Calculated properties

r2SCAN run on Mg3CaSi4O12 (space group C2) finished: root-mean-square displacement of silicon atoms along a at 298 K = 0.060 angstrom, rms displacement of Si along the b axis at 298 K = 0.066 angstrom, rms thermal displacement of Si atoms parallel to c at 298 K = 0.061 angstrom, root-mean-square displacement of oxygen atoms along a at 298 K = 0.077 angstrom, rms displacement of O along the b axis at 298 K = 0.085 angstrom, rms thermal displacement of O atoms parallel to c at 298 K = 0.078 angstrom
r2SCAN run on bismuth arsenate (space group P21/c) finished: root-mean-square displacement of bismuth atoms along a at 298 K = 0.090 angstrom, rms displacement of Bi along the b axis at 298 K = 0.093 angstrom, rms thermal displacement of Bi atoms parallel to c at 298 K = 0.099 angstrom, root-mean-square displacement of arsenic atoms along a at 298 K = 0.068 angstrom, rms displacement of As along the b axis at 298 K = 0.077 angstrom, rms thermal displacement of As atoms parallel to c at 298 K = 0.073 angstrom
r2SCAN run on Sr4N2HBr (space group R-3m) finished: rms thermal displacement of Br atoms parallel to c at 298 K = 0.103 angstrom, √⟨u_⊥c²⟩ of Br at 298 K = 0.111 angstrom
r2SCAN run on HfGd2O5 (space group C2/c) finished: root-mean-square displacement of oxygen atoms along a at 298 K = 0.096 angstrom, rms displacement of O along the b axis at 298 K = 0.091 angstrom, rms thermal displacement of O atoms parallel to c at 298 K = 0.102 angstrom
r2SCAN+rVV10 run on InCuBaSe3 (space group Cmcm) finished: root-mean-square displacement of barium atoms along a at 298 K = 0.096 angstrom, rms displacement of Ba along the b axis at 298 K = 0.113 angstrom, rms thermal displacement of Ba atoms parallel to c at 298 K = 0.135 angstrom, root-mean-square displacement of copper atoms along a at 298 K = 0.127 angstrom, rms displacement of Cu along the b axis at 298 K = 0.135 angstrom, rms thermal displacement of Cu atoms parallel to c at 298 K = 0.129 angstrom
r2SCAN run on Sr3ScB3O9 (space group R-3) finished: rms thermal displacement of O atoms parallel to c at 298 K = 0.086 angstrom, √⟨u_⊥c²⟩ of O at 298 K = 0.095 angstrom
r2SCAN+rVV10 run on Pb2Ba3Cl10 (space group R-3m) finished: rms thermal displacement of Ba atoms parallel to c at 298 K = 0.121 angstrom, √⟨u_⊥c²⟩ of Ba at 298 K = 0.113 angstrom, rms thermal displacement of Pb atoms parallel to c at 298 K = 0.136 angstrom, √⟨u_⊥c²⟩ of Pb at 298 K = 0.186 angstrom, rms thermal displacement of Cl atoms parallel to c at 298 K = 0.132 angstrom, √⟨u_⊥c²⟩ of Cl at 298 K = 0.131 angstrom
r2SCAN+rVV10 run on ScCuTe2 (space group C2/m) finished: root-mean-square displacement of copper atoms along a at 298 K = 0.132 angstrom, rms displacement of Cu along the b axis at 298 K = 0.123 angstrom, rms thermal displacement of Cu atoms parallel to c at 298 K = 0.121 angstrom, root-mean-square displacement of scandium atoms along a at 298 K = 0.106 angstrom, rms displacement of Sc along the b axis at 298 K = 0.100 angstrom, rms thermal displacement of Sc atoms parallel to c at 298 K = 0.106 angstrom
r2SCAN run on ZnKB3O6 (space group P-1) finished: root-mean-square displacement of potassium atoms along a at 298 K = 0.129 angstrom, rms displacement of K along the b axis at 298 K = 0.114 angstrom, rms thermal displacement of K atoms parallel to c at 298 K = 0.126 angstrom, root-mean-square displacement of zinc atoms along a at 298 K = 0.103 angstrom, rms displacement of Zn along the b axis at 298 K = 0.093 angstrom, rms thermal displacement of Zn atoms parallel to c at 298 K = 0.090 angstrom
r2SCAN run on rubidium indium pyrophosphate (space group P21/c) finished: root-mean-square displacement of phosphorus atoms along a at 298 K = 0.083 angstrom, rms displacement of P along the b axis at 298 K = 0.083 angstrom, rms thermal displacement of P atoms parallel to c at 298 K = 0.084 angstrom, root-mean-square displacement of oxygen atoms along a at 298 K = 0.116 angstrom, rms displacement of O along the b axis at 298 K = 0.123 angstrom, rms thermal displacement of O atoms parallel to c at 298 K = 0.125 angstrom
r2SCAN run on Ru3Hf2Sb2 (space group R3m) finished: rms thermal displacement of Hf atoms parallel to c at 298 K = 0.059 angstrom, √⟨u_⊥c²⟩ of Hf at 298 K = 0.059 angstrom, rms thermal displacement of Ru atoms parallel to c at 298 K = 0.057 angstrom, √⟨u_⊥c²⟩ of Ru at 298 K = 0.057 angstrom, rms thermal displacement of Sb atoms parallel to c at 298 K = 0.061 angstrom, √⟨u_⊥c²⟩ of Sb at 298 K = 0.060 angstrom
r2SCAN+rVV10 run on Bi2Zn2Ba2O (space group P63/mmc) finished: rms thermal displacement of O atoms parallel to c at 298 K = 0.091 angstrom, √⟨u_⊥c²⟩ of O at 298 K = 0.112 angstrom
r2SCAN run on AgCrHfS4 (space group Imma) finished: root-mean-square displacement of hafnium atoms along a at 298 K = 0.113 angstrom, rms displacement of Hf along the b axis at 298 K = 0.098 angstrom, rms thermal displacement of Hf atoms parallel to c at 298 K = 0.103 angstrom, root-mean-square displacement of sulfur atoms along a at 298 K = 0.091 angstrom, rms displacement of S along the b axis at 298 K = 0.095 angstrom, rms thermal displacement of S atoms parallel to c at 298 K = 0.093 angstrom
r2SCAN+U run on Fe2Ge3O8 (space group C2/m) finished: root-mean-square displacement of iron atoms along a at 298 K = 0.069 angstrom, rms displacement of Fe along the b axis at 298 K = 0.071 angstrom, rms thermal displacement of Fe atoms parallel to c at 298 K = 0.081 angstrom, root-mean-square displacement of germanium atoms along a at 298 K = 0.069 angstrom, rms displacement of Ge along the b axis at 298 K = 0.057 angstrom, rms thermal displacement of Ge atoms parallel to c at 298 K = 0.055 angstrom
r2SCAN run on Gd2W4O15 (space group P21/c) finished: root-mean-square displacement of oxygen atoms along a at 298 K = 0.117 angstrom, rms displacement of O along the b axis at 298 K = 0.130 angstrom, rms thermal displacement of O atoms parallel to c at 298 K = 0.131 angstrom
r2SCAN run on Sc3S4 (space group C2/m) finished: root-mean-square displacement of scandium atoms along a at 298 K = 0.085 angstrom, rms displacement of Sc along the b axis at 298 K = 0.082 angstrom, rms thermal displacement of Sc atoms parallel to c at 298 K = 0.082 angstrom, root-mean-square displacement of sulfur atoms along a at 298 K = 0.081 angstrom, rms displacement of S along the b axis at 298 K = 0.080 angstrom, rms thermal displacement of S atoms parallel to c at 298 K = 0.081 angstrom